formula  space group  system  method  mean atomic volume [Å³/atom]
Ba4 P1 Pt1  P2/m  -1% biaxial strain in the (010) plane  HSE06  48.1
Ag1 Au2 Zn1  P4/mmm  at 4 GPa  PET-OMAD-S (machine-learned potential)  15.6